Relaxed structures from a DFT study of the N vacancy at the threading edge (a-type) dislocation in GaN (P63mc)

They can include metastable forms and reference structures, such as a clean host or a free molecule. Learned potentials proposed many of the starting structures, and made any amorphous part.

The defect in the dipole's cell (Ga340N339, charge +1), relaxed in r2SCAN:
679
Lattice="27.1075 0 -0.0001 1.6682 27.6389 -0.0003 0 0 10.3674" pbc="T T T"
Ga 16.25 0.192 0.006
Ga 19.605 0.186 0.005
Ga 23.015 0.345 0.003
Ga 12.852 0.353 0.008
Ga 9.463 0.542 0.004
Ga 26.429 0.535 0.003
Ga 2.721 0.695 0.003
Ga 6.08 0.701 0.003
Ga 17.939 2.896 0.001
Ga 21.26 2.938 0
Ga 14.623 2.955 0
Ga 11.265 3.111 0
Ga 24.634 3.083 0
Ga 0.947 3.284 0
Ga 7.862 3.316 -0.001
Ga 4.408 3.467 0.002
Ga 16.457 11.187 0
Ga 22.587 11.236 -0.001
Ga 13.431 11.343 -0.001
Ga 21.04 13.952 0.001
Ga 15.009 14.102 0.002
Ga 12.019 14.303 0.002
Ga 9.038 14.519 0
Ga 19.507 16.651 0.021
Ga 16.604 16.853 0.021
Ga 13.613 17.062 0.009
Ga 1.379 17.337 0
Ga 10.605 17.252 0.006
Ga 4.462 17.41 0
Ga 7.55 17.379 0.002
Ga 20.83 19.518 0.024
Ga 15.339 19.8 0.049
Ga 23.785 19.866 0.008
Ga 12.27 19.979 0.017
Ga 26.858 20.048 0.003
Ga 2.879 20.15 0.002
Ga 9.164 20.11 0.007
Ga 6.026 20.17 0.003
Ga 14.145 22.645 0.017
Ga 10.904 22.801 0.007
Ga 28.272 22.836 0
Ga 4.422 22.906 0.001
Ga 7.664 22.894 0.003
Ga 19.583 25.043 0.021
Ga 16.092 25.248 0.019
Ga 23.069 25.235 0.007
Ga 12.713 25.419 0.008
Ga 26.485 25.438 0.003
Ga 2.74 25.584 0.002
Ga 6.059 25.633 0.003
Ga 9.37 25.574 0.004
Ga 17.272 22.559 0.142
N 17.975 8.381 1.947
N 21.111 8.404 1.946
N 14.85 8.451 1.948
N 24.222 8.525 1.945
N 11.762 8.603 1.946
N 27.259 8.745 1.938
N 8.75 8.819 1.935
N 2.979 9.153 1.892
N 5.936 9.203 1.885
N 16.463 11.201 1.94
N 19.525 11.163 1.938
N 22.576 11.258 1.938
N 13.436 11.359 1.942
N 25.578 11.472 1.937
N 10.445 11.567 1.939
N 1.404 11.783 1.923
N 7.511 11.841 1.921
N 4.451 11.932 1.917
N 18.006 13.934 1.925
N 21.026 13.984 1.93
N 15.01 14.108 1.938
N 24.011 14.203 1.935
N 12.031 14.33 1.944
N 9.051 14.543 1.937
N 26.979 14.472 1.933
N 2.914 14.635 1.931
N 6 14.657 1.932
N 19.506 16.707 1.931
N 16.556 16.835 1.94
N 22.453 16.911 1.919
N 13.611 17.087 1.946
N 25.425 17.183 1.937
N 10.611 17.274 1.945
N 1.365 17.352 1.939
N 4.458 17.421 1.94
N 7.554 17.393 1.942
N 20.703 19.569 1.931
N 23.734 19.874 1.944
N 26.839 20.051 1.945
N 2.872 20.15 1.947
N 6.027 20.172 1.949
N 21.708 22.465 1.935
N 25.009 22.675 1.95
N 19.599 0.15 1.974
N 16.252 0.154 1.974
N 12.863 0.311 1.971
N 23.011 0.308 1.967
N 9.469 0.507 1.969
N 26.425 0.498 1.966
N 2.719 0.671 1.971
N 6.081 0.678 1.973
N 14.626 2.927 1.965
N 17.938 2.872 1.964
N 21.256 2.909 1.964
N 11.268 3.079 1.965
N 24.633 3.05 1.964
N 0.944 3.248 1.969
N 7.863 3.28 1.97
N 4.407 3.456 1.983
N 16.329 5.629 1.957
N 19.581 5.613 1.957
N 13.066 5.723 1.959
N 22.854 5.68 1.958
N 26.181 5.836 1.962
N 9.754 5.893 1.962
N 2.491 6.109 1.974
N 6.342 6.168 1.972
N 15.407 19.792 1.978
N 12.297 19.986 1.957
N 9.173 20.115 1.952
N 17.457 22.372 1.975
N 14.174 22.609 1.968
N 10.91 22.786 1.962
N 28.277 22.821 1.954
N 4.422 22.894 1.956
N 7.665 22.882 1.958
N 19.589 24.991 1.993
N 16.123 25.179 1.981
N 23.069 25.204 1.971
N 12.724 25.383 1.97
N 26.482 25.405 1.963
N 2.737 25.559 1.963
N 6.059 25.613 1.965
N 9.375 25.55 1.967
Ga 16.272 2.017 2.595
Ga 19.6 2.012 2.594
Ga 12.913 2.158 2.595
Ga 22.975 2.151 2.594
Ga 26.382 2.337 2.597
Ga 9.524 2.352 2.597
Ga 2.706 2.528 2.6
Ga 6.108 2.539 2.599
Ga 17.95 4.72 2.592
Ga 14.675 4.776 2.592
Ga 21.23 4.756 2.592
Ga 11.366 4.919 2.592
Ga 24.553 4.886 2.592
Ga 0.837 5.083 2.598
Ga 7.983 5.121 2.596
Ga 4.396 5.319 2.635
Ga 16.391 7.472 2.592
Ga 19.55 7.455 2.592
Ga 22.708 7.519 2.592
Ga 13.252 7.564 2.593
Ga 10.161 7.716 2.593
Ga 25.829 7.659 2.593
Ga 1.751 7.873 2.595
Ga 7.161 7.925 2.592
Ga 17.984 10.215 2.591
Ga 21.078 10.237 2.591
Ga 14.903 10.288 2.592
Ga 11.87 10.446 2.591
Ga 24.144 10.362 2.591
Ga 27.152 10.583 2.588
Ga 8.879 10.657 2.587
Ga 2.964 10.947 2.587
Ga 5.962 10.987 2.585
Ga 16.463 13.024 2.589
Ga 19.528 12.982 2.587
Ga 22.578 13.085 2.586
Ga 13.455 13.196 2.589
Ga 25.577 13.309 2.586
Ga 10.472 13.409 2.59
Ga 1.436 13.595 2.588
Ga 7.497 13.648 2.59
Ga 4.463 13.729 2.588
Ga 17.994 15.741 2.567
Ga 21.032 15.8 2.575
Ga 15.016 15.941 2.583
Ga 24.02 16.032 2.587
Ga 12.051 16.171 2.595
Ga 26.999 16.296 2.589
Ga 9.049 16.367 2.593
Ga 2.93 16.451 2.59
Ga 6 16.473 2.591
Ga 19.207 18.53 2.566
Ga 16.864 18.685 2.576
Ga 22.34 18.708 2.58
Ga 13.774 18.916 2.595
Ga 25.353 19.01 2.589
Ga 10.691 19.104 2.594
Ga 1.333 19.177 2.589
Ga 4.456 19.246 2.59
Ga 7.583 19.219 2.592
Ga 15.769 21.613 2.592
Ga 23.479 21.688 2.59
Ga 12.485 21.814 2.593
Ga 9.258 21.946 2.593
Ga 26.695 21.876 2.587
Ga 2.818 21.98 2.589
Ga 6.04 22.003 2.591
Ga 17.796 24.171 2.601
Ga 21.403 24.294 2.6
Ga 14.36 24.446 2.593
Ga 24.839 24.501 2.593
Ga 11.005 24.623 2.594
Ga 4.41 24.731 2.592
Ga 7.7 24.72 2.593
Ga 28.204 24.653 2.591
Ga 19.586 26.89 2.599
Ga 16.188 27.028 2.595
Ga 23.012 27.052 2.594
Ga 12.788 27.225 2.596
Ga 26.431 27.241 2.594
Ga 2.719 27.402 2.594
Ga 9.408 27.397 2.595
Ga 6.068 27.461 2.595
Ga 4.472 8.445 2.717
Ga 20.484 21.264 2.734
N 21.229 4.772 4.55
N 16.394 7.47 4.539
N 19.549 7.455 4.539
N 22.702 7.518 4.537
N 13.262 7.556 4.537
N 10.184 7.701 4.532
N 25.814 7.651 4.532
N 1.722 7.849 4.524
N 7.202 7.895 4.519
N 4.479 8.151 4.511
N 17.983 10.206 4.533
N 21.082 10.227 4.532
N 14.898 10.273 4.534
N 24.154 10.344 4.53
N 11.865 10.425 4.533
N 8.873 10.636 4.527
N 27.165 10.563 4.527
N 2.983 10.902 4.506
N 5.951 10.945 4.502
N 16.454 13.006 4.527
N 19.531 12.969 4.524
N 22.601 13.06 4.523
N 13.439 13.171 4.531
N 25.601 13.285 4.527
N 10.457 13.385 4.532
N 1.457 13.569 4.521
N 7.484 13.625 4.522
N 4.466 13.707 4.517
N 17.988 15.717 4.5
N 21.077 15.757 4.502
N 14.99 15.908 4.524
N 24.047 16.006 4.526
N 12.036 16.147 4.539
N 9.037 16.348 4.533
N 27.018 16.276 4.528
N 2.938 16.437 4.528
N 5.996 16.459 4.529
N 19.497 18.436 4.547
N 22.433 18.696 4.501
N 13.699 18.904 4.536
N 25.385 18.999 4.531
N 10.664 19.092 4.541
N 1.344 19.17 4.535
N 4.456 19.241 4.537
N 7.574 19.212 4.539
N 26.687 21.885 4.546
N 2.816 21.988 4.546
N 6.04 22.009 4.548
N 16.272 2.035 4.56
N 19.602 2.032 4.559
N 12.913 2.184 4.557
N 22.976 2.181 4.555
N 9.524 2.38 4.561
N 26.382 2.371 4.559
N 2.708 2.552 4.569
N 6.106 2.56 4.569
N 17.951 4.732 4.55
N 14.679 4.788 4.55
N 11.374 4.936 4.551
N 24.549 4.91 4.551
N 0.834 5.11 4.56
N 7.99 5.144 4.56
N 4.402 5.329 4.593
N 16.621 18.637 4.584
N 20.296 21.312 4.576
N 15.726 21.617 4.559
N 23.446 21.699 4.55
N 12.482 21.819 4.557
N 9.258 21.951 4.551
N 17.795 24.244 4.569
N 21.404 24.309 4.57
N 14.36 24.475 4.565
N 24.834 24.525 4.558
N 11.006 24.643 4.559
N 4.41 24.748 4.554
N 7.701 24.737 4.556
N 28.201 24.676 4.554
N 19.59 26.906 4.573
N 16.187 27.067 4.562
N 23.015 27.083 4.56
N 12.787 27.256 4.561
N 26.431 27.274 4.557
N 2.721 27.429 4.56
N 9.407 27.421 4.561
N 6.069 27.482 4.561
Ga 19.526 16.617 5.137
Ga 20.878 19.573 5.14
Ga 16.251 0.19 5.19
Ga 19.607 0.187 5.187
Ga 12.852 0.354 5.19
Ga 23.019 0.351 5.187
Ga 9.462 0.543 5.188
Ga 26.431 0.537 5.187
Ga 2.721 0.696 5.186
Ga 6.08 0.702 5.187
Ga 17.939 2.896 5.184
Ga 21.261 2.939 5.183
Ga 14.624 2.954 5.184
Ga 11.265 3.111 5.183
Ga 24.636 3.086 5.183
Ga 0.947 3.285 5.184
Ga 7.862 3.316 5.183
Ga 4.409 3.468 5.185
Ga 16.33 5.639 5.18
Ga 19.58 5.625 5.18
Ga 13.069 5.732 5.178
Ga 22.852 5.694 5.179
Ga 9.759 5.903 5.172
Ga 26.177 5.851 5.175
Ga 2.495 6.134 5.171
Ga 6.335 6.201 5.168
Ga 14.85 8.441 5.182
Ga 17.975 8.376 5.182
Ga 21.11 8.398 5.181
Ga 24.222 8.512 5.181
Ga 11.767 8.585 5.182
Ga 27.256 8.723 5.181
Ga 8.761 8.795 5.179
Ga 3.017 9.096 5.162
Ga 5.912 9.147 5.157
Ga 19.527 11.146 5.181
Ga 16.456 11.182 5.182
Ga 22.589 11.234 5.18
Ga 13.425 11.334 5.182
Ga 25.594 11.445 5.178
Ga 10.436 11.541 5.18
Ga 1.43 11.752 5.175
Ga 7.494 11.811 5.175
Ga 4.456 11.906 5.173
Ga 18 13.913 5.179
Ga 21.046 13.947 5.176
Ga 14.992 14.075 5.182
Ga 24.036 14.169 5.177
Ga 12.014 14.299 5.183
Ga 27.005 14.444 5.178
Ga 9.035 14.518 5.182
Ga 2.927 14.617 5.179
Ga 5.996 14.639 5.18
Ga 16.545 16.773 5.167
Ga 22.48 16.878 5.177
Ga 13.595 17.058 5.19
Ga 25.451 17.158 5.18
Ga 1.381 17.337 5.182
Ga 10.595 17.252 5.188
Ga 4.461 17.41 5.183
Ga 7.546 17.379 5.185
Ga 15.26 19.8 5.197
Ga 23.795 19.865 5.174
Ga 12.246 19.979 5.19
Ga 26.864 20.048 5.181
Ga 2.88 20.15 5.183
Ga 9.154 20.111 5.188
Ga 6.023 20.171 5.185
Ga 21.7 22.478 5.18
Ga 14.137 22.648 5.201
Ga 25.015 22.694 5.18
Ga 10.899 22.803 5.19
Ga 28.282 22.838 5.183
Ga 4.424 22.907 5.185
Ga 7.662 22.895 5.187
Ga 19.597 25.037 5.204
Ga 16.092 25.249 5.204
Ga 23.081 25.252 5.191
Ga 12.712 25.421 5.192
Ga 26.491 25.443 5.187
Ga 2.742 25.586 5.186
Ga 6.059 25.635 5.186
Ga 9.369 25.575 5.188
Ga 17.251 22.561 5.316
Ga 18.125 19.301 5.462
N 14.626 2.928 7.149
N 17.938 2.872 7.148
N 21.256 2.909 7.148
N 24.633 3.05 7.148
N 11.266 3.081 7.149
N 16.329 5.628 7.141
N 19.581 5.612 7.14
N 13.065 5.722 7.143
N 22.854 5.678 7.142
N 26.182 5.834 7.146
N 9.753 5.893 7.146
N 14.849 8.449 7.131
N 17.975 8.378 7.131
N 21.111 8.4 7.13
N 24.224 8.52 7.128
N 11.762 8.602 7.13
N 27.26 8.742 7.121
N 8.75 8.819 7.118
N 2.979 9.152 7.075
N 5.936 9.203 7.069
N 16.462 11.194 7.123
N 19.526 11.153 7.12
N 22.582 11.243 7.12
N 13.434 11.354 7.126
N 25.581 11.466 7.12
N 10.445 11.566 7.123
N 1.405 11.781 7.107
N 7.511 11.84 7.105
N 4.452 11.932 7.101
N 18.004 13.921 7.111
N 21.042 13.945 7.108
N 15.004 14.093 7.122
N 24.018 14.19 7.117
N 12.03 14.326 7.126
N 9.051 14.542 7.12
N 26.983 14.469 7.117
N 2.916 14.634 7.115
N 6 14.656 7.116
N 19.533 16.569 7.053
N 16.556 16.774 7.101
N 22.468 16.894 7.117
N 13.611 17.088 7.136
N 25.437 17.181 7.121
N 10.606 17.274 7.129
N 1.371 17.352 7.123
N 4.459 17.421 7.124
N 7.552 17.393 7.126
N 20.924 19.539 7.058
N 15.252 19.824 7.129
N 23.818 19.884 7.119
N 12.236 19.998 7.135
N 9.152 20.119 7.134
N 26.872 20.058 7.125
N 2.882 20.153 7.129
N 6.023 20.174 7.132
N 17.387 22.423 7.149
N 21.745 22.471 7.144
N 25.024 22.682 7.138
N 10.896 22.794 7.145
N 28.283 22.825 7.139
N 4.423 22.896 7.14
N 7.661 22.886 7.142
N 26.484 25.408 7.147
N 2.738 25.561 7.147
N 6.058 25.615 7.149
N 19.599 0.15 7.157
N 16.252 0.157 7.158
N 12.859 0.318 7.154
N 23.011 0.309 7.151
N 9.466 0.51 7.153
N 26.425 0.499 7.15
N 2.719 0.672 7.155
N 6.08 0.68 7.156
N 0.945 3.248 7.152
N 7.862 3.281 7.153
N 4.407 3.456 7.166
N 2.491 6.108 7.158
N 6.341 6.168 7.156
N 14.144 22.625 7.154
N 19.587 24.989 7.176
N 16.11 25.2 7.166
N 23.069 25.206 7.157
N 12.717 25.39 7.153
N 9.371 25.554 7.15
N 18.154 19.457 7.339
Ga 19.647 18.299 7.699
Ga 16.272 2.018 7.778
Ga 19.599 2.012 7.777
Ga 12.91 2.162 7.779
Ga 22.974 2.151 7.778
Ga 26.382 2.338 7.78
Ga 9.522 2.354 7.781
Ga 2.706 2.529 7.784
Ga 6.107 2.54 7.783
Ga 17.95 4.72 7.776
Ga 14.675 4.776 7.776
Ga 21.23 4.755 7.775
Ga 11.366 4.92 7.775
Ga 24.553 4.886 7.776
Ga 0.838 5.082 7.782
Ga 7.982 5.122 7.78
Ga 4.396 5.32 7.819
Ga 16.39 7.47 7.776
Ga 19.55 7.453 7.776
Ga 22.708 7.516 7.776
Ga 13.252 7.562 7.777
Ga 10.16 7.716 7.777
Ga 25.831 7.656 7.778
Ga 1.752 7.872 7.779
Ga 7.161 7.925 7.775
Ga 17.983 10.21 7.775
Ga 21.079 10.231 7.775
Ga 14.902 10.284 7.777
Ga 11.868 10.444 7.776
Ga 24.149 10.354 7.775
Ga 27.155 10.58 7.772
Ga 8.879 10.656 7.771
Ga 2.965 10.946 7.771
Ga 5.962 10.986 7.769
Ga 16.461 13.013 7.775
Ga 19.529 12.969 7.771
Ga 22.593 13.062 7.773
Ga 13.449 13.188 7.777
Ga 25.585 13.302 7.77
Ga 10.47 13.407 7.773
Ga 1.44 13.592 7.772
Ga 7.497 13.647 7.774
Ga 4.464 13.727 7.772
Ga 17.999 15.713 7.778
Ga 21.075 15.732 7.776
Ga 14.997 15.909 7.783
Ga 24.042 16.015 7.768
Ga 12.044 16.167 7.778
Ga 27.009 16.292 7.773
Ga 2.933 16.449 7.774
Ga 9.046 16.365 7.777
Ga 6 16.471 7.775
Ga 16.514 18.555 7.753
Ga 22.48 18.701 7.783
Ga 13.677 18.93 7.796
Ga 25.406 19.01 7.774
Ga 10.656 19.105 7.782
Ga 1.351 19.177 7.775
Ga 4.458 19.246 7.775
Ga 7.572 19.219 7.777
Ga 20.525 21.204 7.816
Ga 15.73 21.622 7.76
Ga 23.5 21.687 7.773
Ga 12.466 21.822 7.776
Ga 9.25 21.949 7.776
Ga 26.704 21.878 7.772
Ga 2.821 21.981 7.773
Ga 6.039 22.004 7.775
Ga 17.776 24.187 7.782
Ga 21.399 24.291 7.784
Ga 14.353 24.456 7.776
Ga 24.841 24.505 7.775
Ga 11 24.628 7.778
Ga 4.41 24.732 7.776
Ga 7.698 24.723 7.777
Ga 28.205 24.656 7.775
Ga 19.585 26.89 7.779
Ga 16.183 27.04 7.779
Ga 23.011 27.052 7.778
Ga 12.785 27.23 7.78
Ga 26.431 27.242 7.778
Ga 2.72 27.403 7.778
Ga 9.407 27.4 7.779
Ga 6.068 27.462 7.779
Ga 4.472 8.444 7.901
Ga 18.285 19.743 9.394
N 19.561 18.375 9.616
N 16.272 2.036 9.743
N 19.602 2.031 9.742
N 12.913 2.185 9.742
N 22.974 2.177 9.74
N 9.524 2.38 9.745
N 26.381 2.369 9.743
N 17.951 4.732 9.734
N 14.678 4.789 9.734
N 21.229 4.772 9.734
N 11.374 4.937 9.735
N 24.548 4.908 9.734
N 0.833 5.109 9.744
N 7.99 5.144 9.744
N 16.394 7.471 9.723
N 19.549 7.456 9.723
N 22.701 7.518 9.721
N 13.263 7.558 9.722
N 10.185 7.703 9.716
N 25.814 7.651 9.716
N 1.721 7.849 9.707
N 7.202 7.895 9.703
N 4.479 8.151 9.695
N 17.982 10.207 9.717
N 21.082 10.228 9.716
N 14.9 10.277 9.718
N 24.153 10.345 9.715
N 11.869 10.43 9.718
N 8.875 10.637 9.711
N 27.165 10.563 9.711
N 2.983 10.902 9.69
N 5.952 10.946 9.686
N 16.456 13.012 9.71
N 19.531 12.97 9.707
N 22.597 13.063 9.71
N 13.453 13.187 9.718
N 25.599 13.286 9.711
N 10.462 13.388 9.716
N 1.456 13.57 9.705
N 7.487 13.626 9.706
N 4.467 13.708 9.701
N 17.997 15.729 9.701
N 21.054 15.763 9.703
N 15.04 15.95 9.718
N 24.045 16.007 9.707
N 12.051 16.151 9.721
N 9.044 16.35 9.718
N 27.015 16.278 9.712
N 2.938 16.437 9.712
N 5.999 16.46 9.713
N 16.691 18.699 9.689
N 22.421 18.71 9.718
N 13.743 18.917 9.745
N 25.377 19.002 9.72
N 10.681 19.094 9.73
N 1.341 19.172 9.721
N 4.457 19.241 9.722
N 7.579 19.213 9.725
N 20.088 21.204 9.659
N 15.752 21.616 9.737
N 23.379 21.686 9.734
N 12.489 21.818 9.74
N 26.666 21.883 9.732
N 2.809 21.988 9.731
N 6.039 22.009 9.732
N 9.261 21.95 9.735
N 14.362 24.473 9.749
N 24.822 24.517 9.741
N 11.007 24.641 9.743
N 4.409 24.747 9.738
N 7.701 24.736 9.74
N 28.196 24.673 9.738
N 16.187 27.068 9.748
N 23.006 27.07 9.745
N 12.787 27.254 9.745
N 26.427 27.269 9.741
N 2.719 27.427 9.744
N 9.407 27.42 9.746
N 6.068 27.482 9.745
N 2.707 2.551 9.753
N 6.106 2.56 9.753
N 4.402 5.329 9.777
N 17.792 24.247 9.757
N 21.37 24.278 9.754
N 19.589 26.907 9.755
Ga 3.017 9.096 10.346
Ga 5.912 9.148 10.341
Ga 16.33 5.64 10.364
Ga 19.58 5.625 10.364
Ga 13.069 5.734 10.362
Ga 22.852 5.694 10.363
Ga 26.176 5.85 10.359
Ga 9.76 5.904 10.356
Ga 2.494 6.133 10.356
Ga 6.336 6.201 10.351
Ga 14.851 8.444 10.366
Ga 17.975 8.377 10.366
Ga 21.11 8.399 10.365
Ga 24.221 8.512 10.366
Ga 11.769 8.589 10.366
Ga 27.255 8.723 10.365
Ga 8.761 8.796 10.363
Ga 19.527 11.149 10.366
Ga 25.593 11.446 10.363
Ga 10.438 11.543 10.364
Ga 1.43 11.752 10.359
Ga 7.495 11.811 10.359
Ga 4.456 11.906 10.357
Ga 18.002 13.92 10.365
Ga 24.034 14.171 10.364
Ga 27.004 14.445 10.363
Ga 2.927 14.617 10.363
Ga 5.997 14.64 10.364
Ga 22.475 16.872 10.359
Ga 25.448 17.158 10.366
Ga 21.611 22.446 10.355
Ga 24.983 22.689 10.364
